Simulation summary

With SevenNet-0 (machine-learned potential), we obtain for the (101) face of Rh3BSn (space group #127) (slab thickness = 10.2 Å) a surface energy σ of 1.72 J m-2. With r2SCAN+rVV10, we obtain for ZrPt2Se5Te (space group Cm) a harmonic mean of the directional hole effective masses of 0.770 m₀.